When C incorporated on the O sublattice in cubic TiSrO3 in Pm-3m, cubic (with the pure elements as reservoirs) is calculated with r2SCAN with HSE06 band edges (remark: an unsure finite-size correction; not checked against measurements), the formation energy with Fermi level in mid gap is 2.58 eV and the most stable charge with Fermi level in mid gap is 6 e.

We ran hybrid DFT (HSE06) on a silicon vacancy near the interface between SiO2 and Si0.5Ge0.5(001) strained to the Si lattice (0.6 Å into the amorphous SiO2 from interface 1, at a site bonded to 1 Ge + 2 O + 1 Si) (remark: one site in one model; its rebonding leaves an atom further out short of a bond; not converged with the cell's size; this method missed its lab check) and found that its effective correlation energy U (charge -1) is 0.58 eV.